DFT results

## Ti4NiCu3 (Pmm2)
DFT-r2SCAN results
density: 6.560 g/cm³
mean nearest-neighbour distance: 2.548 Å
cell parameter a: 3.081 Å
lattice constant b: 6.169 Å
lattice constant c: 5.870 Å
average nearest-neighbor distance at the 14-coordinate Ni site: 2.756 Å